When Ti3NbP5 (No. 12) is calculated with r²SCAN+rVV10, the volume is 17 Å^3/atom.
When TiW2Co (No. 225) is calculated with GGA-PBEsol, the volume is 14 Å^3/atom.
When SnMo2O6 (No. 136) is calculated with r²SCAN+U+rVV10, the volume is 12 Å^3/atom.
When MnTiN2 (No. 13) is calculated with SCAN, the volume is 10 Å^3/atom.
We ran r²SCAN on Sr2YAlO5 (P21/c) and found that its volume is 15 Å^3/atom.
We ran r²SCAN on BaSiBi2 (No. 2) and found that its volume is 35 Å^3/atom.
We ran r²SCAN on Ni2Pd6Sb (No. 71) and found that its volume is 15 Å^3/atom.
When PtGe3 (Cmce) is calculated with r²SCAN, the volume is 17 Å^3/atom.